Computed values

compound; symmetry; case; functional; remark; result
an extra Pt atom in amorphous Al2O3; -; charge 0, mean over cells; DFT (r2SCAN); a learned potential made the glass; "Bader charge of Pt (at the transition state of migration) -0.49 e; net spin moment (at the transition state of migration) 0.0 μB; distance from Pt to its nearest atom (at the transition state of migration) 2.04 Å; strain energy of the glass (at the transition state of migration) 3.50 eV"
bare Pt(111); -; "surface Pt atom (bonded to 9 Pt, and to Ga of the adsorbate; 0.1 Å above the adsorbate-free surface's top heavy atom; one of 3 alike) beside reacted GaMe3 (split into CH3Ga (on Pt) and 2 × CH3 (on Pt)), coverage 0.94 per nm²"; r2SCAN on r2SCAN+rVV10 geometries; other products may be lower; "Bader charge of Pt (ground state) -0.22 e; Bader charge of Pt (with the core hole, counting its charge) -0.13 e"
additional platinum atom in the amorphous TiB2 matrix; -; relaxed from the largest voids, mean over sites; DFT (r2SCAN); a learned potential made the glass; "Bader charge of Pt (at the easiest hop's saddle) -0.89 e; Bader volume of Pt (at the easiest hop's saddle) 19.4 Å³; magnetic moment of Pt (at the easiest hop's saddle) 0 μB; distance from Pt to its nearest atom (at the easiest hop's saddle) 2.09 Å"
trigonal CW2; P-31m, #162; Pt substituting for W; DFT (r2SCAN); -; "Bader charge of Pt -0.45 e; magnetic moment of Pt 0 μB; relaxation volume 2.0 Å³; shortest Pt-C distance 2.12 Å; shortest Pt-W distance 2.75 Å"
trigonal NNb2; P-31m, #162; vacancy-assisted Pt migration, on Nb's site, paired with a vacancy of Nb; DFT (r2SCAN); -; "Bader charge of Pt (at the transition state) -1.07 e; magnetic moment of Pt (at the transition state) 0 μB; relaxation volume (at the transition state) 0.1 Å³; shortest Pt-N distance (at the transition state) 2.31 Å; shortest Pt-Nb distance (at the transition state) 2.66 Å"